Calculated properties

- Ta2NbP (Cmcm), (010) surface, 14.4 Å film: DFT-PBEsol surface energy 2.77 J/m2
- Ga₂Ni₈Sb (#12), (001) surface plane, 16.4 Å thick: HSEsol (remark: doubtful: it includes the strain energy of another functional's geometry) surface energy 2.19 J/m2
- BaMgAuZn (R3m), (11-20) surface, 9.4 Å film: r2SCAN+SOC surface energy 0.70 J/m2
- C₄NbTa₄ (#87), (001) surface plane, 6.7 Å thick: DFT-PBEsol surface energy 2.08 J/m2
- TaCo6Ge6 (P6/mmm), (10-11) surface, 7.5 Å film: hybrid DFT (HSE06) (remark: doubtful: it includes the strain energy of another functional's geometry) surface energy 1.84 J/m2
- HfPd2In (P4/mmm), (110) surface, 9.5 Å film: DFT-PBEsol surface energy 1.24 J/m2
- NbWMo3 (I4mm), (100) surface, 6.3 Å film: PET-MAD-S 1.6 (machine-learned potential) (remark: doubtful: the cells may differ in a second way, such as a distortion that only some of them made, so their differences needn't come from the stated change) surface energy 3.41 J/m2
- Hf6GaBi2 (P-62m), (10-10) surface, 13.1 Å film: hybrid DFT (HSE06) (remark: doubtful: it includes the strain energy of another functional's geometry) surface energy 1.49 J/m2
- La3Sb (Pm-3m), (111) surface, 8.5 Å film: DFT (r2SCAN) surface energy 0.77 J/m2
- CuMgNiSc (#216), (110) surface plane, 8.8 Å thick: DFT (r2SCAN) surface energy 1.34 J/m2
- Cu₂LaMg (#194), (10-10) surface plane, 7.9 Å thick: DFT (r2SCAN) surface energy 1.22 J/m2
- Ta6WMo5 (Immm), (001) surface, 13.5 Å film: EAM (force field) surface energy 2.11 J/m2
- Al₃Cu₂Rh (#123), (110) surface plane, 10.7 Å thick: r2SCAN+SOC (remark: doubtful: it includes the strain energy of another functional's geometry) surface energy 1.26 J/m2
- CuLa₆Se₅ (#12), (010) surface plane, 19.1 Å thick: HSEsol (remark: doubtful: it includes the strain energy of another functional's geometry) surface energy 0.96 J/m2
- AuLa₂ (#62), (001) surface plane, 4.7 Å thick: PET-OMAD-S (machine-learned potential) surface energy 0.76 J/m2
- HfRuNiSi2 (I-4m2), (100) surface, 3.8 Å film: hybrid DFT (HSE06) (remark: doubtful: it includes the strain energy of another functional's geometry) surface energy 2.15 J/m2
- A-type Ho₂O₃, (0001) surface plane, 11.5 Å thick: DFT-PBEsol (remark: not the ground state) surface energy 1.18 J/m2
- In₂PdSc (#63), (001) surface plane, 3.6 Å thick: r2SCAN+D3(BJ)-ATM (remark: doubtful: it includes the strain energy of another functional's geometry) surface energy 1.50 J/m2
- HfTe₄ (#124), (110) surface plane, 9.2 Å thick: PET-OMat-S (machine-learned potential) surface energy 0.10 J/m2
- Br₄I₂Rb₂Ti (#12), (010) surface plane, 15.0 Å thick: DFT-PBEsol surface energy 0.08 J/m2
- AlPd₂Pt (#140), (101) surface plane, 4.4 Å thick: r2SCAN+SOC (remark: doubtful: it includes the strain energy of another functional's geometry) surface energy 1.65 J/m2
- HfNSc (#156), (11-20) surface plane, 6.4 Å thick: hybrid DFT (HSE06) (remark: doubtful: it includes the strain energy of another functional's geometry) surface energy 1.93 J/m2
- HgNaPS₄ (#82), (100) surface plane, 15.9 Å thick: HISS (remark: doubtful: it includes the strain energy of another functional's geometry) surface energy 0.08 J/m2
- NiAuSn2 (Pmmn), (010) surface, 9.0 Å film: r2SCAN+rVV10 surface energy 0.97 J/m2
- Fe₅O₈ (#12), (100) surface plane, 4.8 Å thick: MACE-MPA-0 (machine-learned potential) surface energy 0.76 J/m2
- AlAuNb (#187), (11-20) surface plane, 10.9 Å thick: DFT (LDA) (remark: doubtful: it includes the strain energy of another functional's geometry) surface energy 2.13 J/m2
- BiC₃Ti₄ (#166), (11-20) surface plane, 4.7 Å thick: r2SCAN+SOC surface energy 2.43 J/m2
- AcLaS₄ (#8), (010) surface plane, 5.2 Å thick: hybrid DFT (HSE06) surface energy 0.49 J/m2
- Ba₂PSb₂Sc₂ (#139), (100) surface plane, 12.3 Å thick: hybrid DFT (HSE06) (remark: doubtful: it includes the strain energy of another functional's geometry) surface energy 0.63 J/m2
- Rh7Pt2 (P-31m), (0001) surface, 13.2 Å film: mBEEF (remark: doubtful: it includes the strain energy of another functional's geometry) surface energy 2.20 J/m2
- Zr2C (R-3m), (10-11) surface, 11.3 Å film: WC (remark: doubtful: it includes the strain energy of another functional's geometry) surface energy 2.34 J/m2
- AsSn₂Te (#166), (11-20) surface plane, 4.2 Å thick: MACE-MPA-0 (machine-learned potential) surface energy 0.17 J/m2